Compound  System  Theory  Remark  log10 of the uptake rate ratio of Mo(110) to Si3N4 at 250 °C  log10 of the uptake rate ratio of Mo(110) to Si3N4 at 400 °C  log10 of the uptake rate ratio of Mo(110) to Si3N4 at 550 °C
bare Mo(110) vs. amorphous Si3N4 (4.3 nm⁻² NH2, 4.3 nm⁻² NH)  initial uptake of MoCl5 with no inhibitor, p_precursor = 10 Pa  transition-state theory on r2SCAN+rVV10 (no better than guessing on published processes)  this method missed its lab check on sticking probabilities; first steps on ideal surfaces, not a film's selectivity; one patch of a glass that a learned potential made; the slab has a lower form; this approach missed its lab check on selectivity; uptake on Mo(110) may be too high; uptake on Si3N4 may be too high  0.0  0.1  0.5